{"formula": "AgCuS2", "sg": "P21/c", "case": "(010) surface, 7.0 Å film", "xc": "PBE", "average nearest-neighbor distance [Å]": 2.279, "distance between the top and bottom atomic planes of the slab [Å]": 4.532, "shortest interatomic contact [Å]": 2.215}
{"formula": "PtNiAl2", "sg": "I4/mmm", "xc": "SevenNet-0 (machine-learned potential)", "remark": "without LO-TO splitting", "top zone-centre optical mode [1/cm]": 312}